{"formula": "Ba2Sc2O5", "sg": "Cm", "xc": "DFT-HSE06", "calculated largest gap near E_F [eV]": 4.313, "calculated energy gap between occupied and unoccupied states [eV]": 4.313}
{"formula": "cooperite (platinum monosulfide)", "case": "lithium on the platinum site, 1-in-16 replacement", "xc": "DFT-HSE06", "calculated largest gap near E_F [eV]": 1.615, "calculated energy gap between occupied and unoccupied states [eV]": 0.000, "experimental value": "undoped PtS (P42/mmc): optical gap = 0.8 eV (300 K, direct)"}
{"formula": "Rh2O3(II)-type aluminum oxide", "case": "hydrogen on the oxygen site (site 1 of 2), 1-in-24 replacement", "xc": "r2SCAN+D3(BJ)", "calculated largest gap near E_F [eV]": 4.877, "calculated energy gap between occupied and unoccupied states [eV]": 1.208, "experimental value": "undoped Al2O3 (α (sapphire), R-3c): band gap = 8.8 eV"}
{"formula": "La6MoO12", "sg": "R-3", "xc": "TASK", "calculated largest gap near E_F [eV]": 3.294, "calculated energy gap between occupied and unoccupied states [eV]": 3.294}
{"formula": "ordered Hg0.25Zn0.75S", "sg": "Pm", "case": "neutral interstitial sulfur, 32-atom host supercell", "xc": "r2SCAN+rVV10", "calculated largest gap near E_F [eV]": 1.436, "calculated energy gap between occupied and unoccupied states [eV]": 1.436}
{"formula": "AgInTe2", "sg": "Pna21", "case": "Zn substituting for In, 1 in 8", "xc": "r2SCAN+rVV10", "calculated largest gap near E_F [eV]": 0.666, "calculated energy gap between occupied and unoccupied states [eV]": 0.000, "experimental value": "undoped AgInTe2 (I-42d): band gap = 0.95 eV (300 K, thermal gap)"}
{"formula": "La3CuGeS7", "sg": "P63", "case": "Cd substituting for Cu, 1 in 4", "xc": "DFT-HSE06", "calculated largest gap near E_F [eV]": 2.714, "calculated energy gap between occupied and unoccupied states [eV]": 0.000, "experimental value": "undoped La3CuGeS7 (hexagonal, P63): band gap = 2.57 eV (approximate)"}
{"formula": "NaLiZnTe2", "sg": "P3m1", "xc": "DFT-PBEsol", "calculated largest gap near E_F [eV]": 0.877, "calculated energy gap between occupied and unoccupied states [eV]": 0.877}
{"formula": "Al5Sb3Te3", "sg": "Pmm2", "xc": "M06-HF", "calculated largest gap near E_F [eV]": 6.274, "calculated energy gap between occupied and unoccupied states [eV]": 6.274}
{"formula": "ordered Cd0.75Zn0.25Se", "sg": "P-43m", "case": "neutral zinc antisite on the cadmium site, 32-atom host supercell", "xc": "GW (G0W0 from r2SCAN)", "calculated largest gap near E_F [eV]": 1.413, "calculated energy gap between occupied and unoccupied states [eV]": 1.413}
{"formula": "MgSe", "sg": "R3m", "xc": "AK13", "calculated largest gap near E_F [eV]": 5.232, "calculated energy gap between occupied and unoccupied states [eV]": 5.232, "experimental value": "MgSe (zinc blende, F-43m): band gap = 4.05 eV (300 K)"}
{"formula": "In2Al2AsSb3", "sg": "Pm", "xc": "DFT (LDA)", "remark": "doubtful: the k-points may have missed a band edge, or a crossing of bands", "calculated largest gap near E_F [eV]": 0.218, "calculated energy gap between occupied and unoccupied states [eV]": 0.218}